| compound | system | method | remark | E_TS − E(gas-phase reactant) [eV] |
|---|---|---|---|---|
| reaction Mo(PhEt)2* → Mo(cyclo[C(CHCH3)CHCHCHCHCH])(PhEt)* + H* on Mo(110) precovered with 9.1 NH per nm² | 1.75 nm² cell, PhEt: ethylbenzene | rev-vdW-DF2 | this method missed its lab check on clean surfaces' barriers; the layer rearranges into a higher form than its reference, and a lower one may exist; any barrier to entering the layer is left out | -0.37 |